{"compound": "hydroxylated α-cristobalite SiO2(101) (single silanols, 4.9 OH/nm²)", "system": "C atom (in C8H14HfNO; bonded to 3 H and N; one of 2 alike) of the adsorbed product of the step O-Hf(C5H5)(NMe2)2* + MeOH → O-Hf(C5H5)(NMe2)(OMe)* + HNMe2 (earlier: HfCp(NMe2)3 binds at O-H and loses NMe2 as HNMe2), surface coverage 0.61 nm⁻²", "method": "r2SCAN on r2SCAN+rVV10 geometries", "remark": "the product may have lower forms", "atoms-in-molecules (AIM) charge on C in the ground state [e]": 0.38, "Bader charge of C with the core hole (hole charge included) [e]": -0.74, "extra electrons in the adsorbate's Bader volumes with the core hole relative to the ground state (overestimate of charge transfer)": 0.07}